Calculated properties

PBE0-D3(BJ) predicts that the gas-phase reaction P(NMe2) → P + NMe2 (remark: not checked against measurements) has a bond dissociation enthalpy at 298 K of 277.4 kJ/mol and a reaction entropy at 298 K and 1 bar of 144 J/(mol K).